Calculated properties

When PdV₆Si in Pm3̄ is calculated with r²SCAN, the log moment slope with log volume is 2.60 and the hydrostatic bulk modulus is 206 GPa.
When Ca8Sn2Ge in C2/m is calculated with r²SCAN, the log moment slope with log volume is 0.41 and the hydrostatic bulk modulus is 26.1 GPa.
When CuNi₂ in P3̄m1 is calculated with r²SCAN, the log moment slope with log volume is 1.22 and the hydrostatic bulk modulus is 197 GPa.
We ran r²SCAN on CaRuO3 in Pnma and found that its log moment slope with log volume is 0.04 and its hydrostatic bulk modulus is 193 GPa.
When V₂Se₃S in P6̄m2 is calculated with r²SCAN+rVV10, the log moment slope with log volume is 0.40 and the hydrostatic bulk modulus is 34.9 GPa.
When AgPt₄Fe₃ in P4/mmm is calculated with r²SCAN, the log moment slope with log volume is 0.44 and the hydrostatic bulk modulus is 198 GPa.
When CuFeZr₆ in I4/mmm is calculated with r²SCAN, the log moment slope with log volume is 1.96 and the hydrostatic bulk modulus is 105 GPa.
We ran r²SCAN on Sn₃LaBa₄O₁₂ in Im3̄m and found that its log moment slope with log volume is 0.33 and its hydrostatic bulk modulus is 133 GPa.